Computed values

PtSe₂-supported ZrSSe layer (S-Zr-Se bottom to top) in AbC BcA registry, registry given bottom first, anions in caps, strained to a shared lattice constant a
functional: rev-vdW-DF2
remark: not checked against measurements
valence-band maximum (VBM) vs. vacuum above the slab: -5.957 eV
conduction band minimum relative to the top vacuum level: -5.383 eV